We ran Boltzmann equation in r2SCAN on orthorhombic gallium aluminum nitride Ga3AlN4 (Pmn21) (temperature: 300) and found that its r2SCAN direction-averaged lattice thermal conductivity κL at 300 K is 132.0 W/m-K, its 300 K lattice thermal conductivity (LTC) in the lowest-κ direction from r2SCAN Boltzmann transport calculations is 128.52 W/m-K, its r2SCAN Boltzmann-transport lattice thermal conductivity anisotropy (highest/lowest direction) at 300 K is 1.04, its average relative linewidth ⟨Γ/ω⟩ at 300 K from the r2SCAN phonon Boltzmann equation is 0.30 % and its ratio of coherence conductivity κc to total lattice thermal conductivity κL at 300 K (BTE with the r2SCAN functional) is 0.00 %.